Computed values

Crystal & Case & Functional & Remark & Binding energy offset of the hafnium 4f7/2 photoemission peak from the substrate's own peak [eV] \\
\hline
hydroxylated m-HfO$_{2}$($\bar{1}$11) with 2.3 terminal OH, 2.3 bridging OH and 2.3 H$_{2}$O per nm² & surface Hf atom (bonded to 8 O; 2.1 Å below the adsorbate-free surface's top heavy atom) beside reacted F2 (split into 2 × F (on Hf)), coverage 0.76 per nm² & PBEsol ΔSCF on r²SCAN+rVV10 geometries & its lab check passed, but had no case like this; other products may be lower; less sure for a transition metal in a compound & 0.15 \\